Q: What does r2SCAN give for Fr4K2ICl5 (P-3m1)?
A: The Debye characteristic temperature from elastic data is 116.8 K.

Task: estimate the PBEsol result for Sc2AgGa2 (C2/m).
Answer: Debye characteristic temperature from elastic data 328.3 K